Simulation summary

conversion 2 ZnCl2 (solid) → Zn2Cl4 (gas), framework structure, space group Pna21, 4 formula units per primitive cell by r2SCAN+rVV10//rev-vdW-DF2 (remark: the same calculation in rev-vdW-DF2 missed its lab check on differences between like compounds) -> E_sub (no ZPE or thermal corrections) 215.8 kJ/mol, subl. enthalpy (298 K) 210.9 kJ/mol
free-standing Hf0.5Zr0.5O2 slab (parent phase: polar orthorhombic Pca21, orientation: (001), cation layers: 6), polar axis c, Hf and Zr in alternate planes, with 1 × (O replaced by N on the positive face and H⁺ added on the negative face) per 26 Å² cell by HSE06 on r2SCAN+rVV10 geometries (remark: not checked against measurements) -> specific surface energy (mean of both faces, relative to the crystal and free NH3 and H2O at 0 K) 2.2 J/m2, ΔE vs. bulk m-phase (P21/c) and free NH3 and H2O at 0 K 685.1 meV per cation, bulk energy of the parent phase with respect to monoclinic P21/c bulk 67.1 meV per cation
amorphous oxide with a metal composition of In:Ga:Zn = 2:1:2, Ga atom (bonded to 5 O; 3.25 Å from the defect) at an O vacancy holding one H (charge +1; as H on metal; the missing O was bonded to 1 In and 2 Ga; nearest metals Ga at 2.1 Å, Ga at 2.4 Å, In at 2.7 Å, Zn at 3.2 Å and Zn at 3.2 Å) by DFT-r2SCAN (remark: such values missed their lab check; a learned potential made the glass) -> ⁷¹Ga C_Q -28.1 MHz, EFG asymmetry parameter η 0.28
gas-phase ion-pair formation e⁻ + Ru(EtCp)(CO) → Ru(EtCp)⁻ + CO⁺ + e⁻ by PBE0-D3(BJ)//ωB97X-D3(BJ) (remark: not checked against measurements; a ground state's spin is unsure) -> thermochemical threshold at 0 K 16.02 eV